compound, case, functional, remark, Bader partial charge of the reacting hafnium atom at the transition state [e], Bader partial charge of the reacting nitrogen atom at the transition state [e], Bader partial charge of the reacting oxygen atom at the transition state [e], Bader partial charge of the reacting hydrogen atom at the transition state [e]
hydroxylated α-cristobalite SiO₂(101) with 4.9 single silanols per nm², "reaction O-Hf(C5H5)(NMe2)2* + iPrOH → O-Hf(C5H5)(NMe2)(OiPr)* + HNMe2 (co-reactant's ligand exchange; following O-H* + HfCp(NMe2)3 → O-Hf(C5H5)(NMe2)2* + HNMe2; the grafted Hf is bonded to one O of the surface), surface supercell of 1.63 nm²", r2SCAN+rVV10, -, 2.48, -1.24, -1.23, 0.58
a-HfO₂ with 6.7 OH/nm², "reaction O-Hf(NMe2)3* + H2O → O-Hf(NMe2)2(OH)* + HNMe2 (co-reactant's ligand exchange; following O-H* + Hf(NMe2)4 → O-Hf(NMe2)3* + HNMe2; the grafted Hf is bonded to one O and one OH of the surface), surface supercell of 1.19 nm²", r2SCAN+rVV10, one patch of a glass that a learned potential made, 2.52, -1.24, -1.22, 0.56